Calculated properties

| crystal | symmetry | system | theory | remark | result |
|---|---|---|---|---|---|
| wollastonite (calcium metasilicate) | P-1 | oxygen self-interstitial | r2SCAN with HSE06 band edges | - | E(2+/+) - E_VBM 0.43 eV; E_CBM - E(2+/+) 6.23 eV; E(+/0) - E_VBM 1.19 eV; E_CBM - E(+/0) 5.47 eV; E(0/2-) - E_VBM 3.29 eV; E_CBM - E(0/2-) 3.38 eV |
| mawsonite Cu6Fe2SnS8 | - | (110) facet, top layer half a layer of Cu, then 2 S | r2SCAN meta-GGA | - | Fe magnetic moment (topmost sites, within atomic spheres) 3.06 μB |
| Rb2Pt3S4 | Fmmm | interstitial H | r2SCAN+rVV10 with HSE06 band edges | - | E(+/0) - E_VBM 1.50 eV; E_CBM - E(+/0) 0.87 eV; E(0/-) - E_VBM 2.28 eV; E_CBM - E(0/-) 0.09 eV |
| CuHgSeBr | Pmma | mercury vacancy, Wyckoff 2f, x = 0.25, y = 0.5, z = 0.72, chemical potentials from the competing phases the host would decompose into | r2SCAN+rVV10 with HSE06 band edges | further charges may be stable | defect formation energy at the valence band maximum (q = -2) 2.88 eV |
| monoclinic zirconium dioxide | - | complex formed by a substitutional fluorine impurity at the oxygen site and a substitutional strontium impurity at the zirconium site | HSE06 hybrid DFT | the host may rearrange around F_O–Sr_Zr(+1) | E(+/-) - E_VBM 1.10 eV; E_CBM - E(+/-) 4.10 eV |
| Cu2Cd0.083Mg0.917SiSe4 | Pmn21 | random substitutional alloy | r2SCAN meta-GGA | - | average Cd–Se bond length 2.65 Å; average Mg–Se bond length 2.59 Å |
| CuGeAsS | R3m | arsenic-on-sulfur antisite, growth conditions giving the lowest defect formation energy | r2SCAN with HSE06 band edges | - | defect formation energy at the valence band maximum (q = 0) 0.88 eV; defect formation energy at the valence band maximum (q = -1) 1.01 eV |
| Ga3AlP4 | I-42m | self-trapped electron | r2SCAN meta-GGA | no self-trapped carrier was found | energy gain upon self-trapping 0.00 eV |
| LaSi2P6 | Cmc21 | substitutional carbon impurity at the phosphorus site, at (0, 0.16, 0.72), Wyckoff 4a | r2SCAN with HSE06 band edges | - | zero-phonon energy for electron capture at a centre of charge 0 1.03 eV; lattice relaxation energy for electron capture by the 0 charge state 0.26 eV; mean phonon energy Eph for capture of an electron by the 0 charge state 44 meV; lower-bound Huang-Rhys factor for capture of an electron by the defect with charge 0 5.9; classical barrier for nonradiative electron capture in the 0 charge state 0.57 eV; vertical emission energy for radiative electron capture by the 0 state 0.77 eV |
| silver copper sulfide AgCuS6 | C2/m | - | r2SCAN+rVV10 | - | exfoliation energy normalised by in-plane area 21.9 meV/Å^2; E_exf 65 meV/atom; N(EF) of the monolayer 0.40 per eV per atom; Φ_monolayer 5.19 eV; single-layer thickness (outermost atoms, center to center) 5.46 Å |
| cesium lithium gallium oxide Cs2Li3GaO4 | Ibam | (001) facet, top layer half a layer of Cs, then 2 O, from the bulk band edges | HSE06 hybrid DFT | - | ionization potential (IP) 3.01 eV |
| Mn3GeC | I4/mcm | (101) surface, ending in half a plane of C over Mn | r2SCAN meta-GGA | - | half the trace of the surface stress tensor (tensile positive) 0.3 N/m |
| Zr-Ga-Sn compound Zr5GaSn3 | P63/mcm | (0001) facet, top layer half a layer of Zr2Ga, then Zr3Sn3 | r2SCAN meta-GGA | - | half the trace of the surface stress tensor (tensile positive) 1.5 N/m |
| Al2GeSe | I-42d | interstitial Se | HSE06 hybrid DFT | further charges may be stable | E(0/2-) - E_VBM 1.69 eV; E_CBM - E(0/2-) 0.12 eV |
| Ca2PN3 | Cmce | (010) surface, ending in Ca over N | r2SCAN meta-GGA | - | occupied surface-state energy referenced to the valence band top 0.10 eV; half the trace of the surface stress tensor (tensile positive) 1.7 N/m |
| Sr2Ca2P2O | I4/mmm | (101) surface, ending in Sr over P, from the bulk band edges | HSE06 hybrid DFT | - | ionization potential (IP) 2.89 eV |